Calculated properties

| Crystal | Symmetry | Case | Functional | Remark | Specific surface energy [J m-2] |
|---|---|---|---|---|---|
| Li2NbF6 | P-31m | (10-11) surface | r2SCAN meta-GGA | - | 0.36 |
| Bi2Si3O9 (0001) | #176 | - | r2SCAN meta-GGA | - | 0.47 |
| CsK7 | Fm-3m | (111) surface | r2SCAN meta-GGA | perhaps lowered by a distortion | 0.14 |
| Sn3ZrO8 (110) | #113 | - | r2SCAN meta-GGA | - | 1.20 |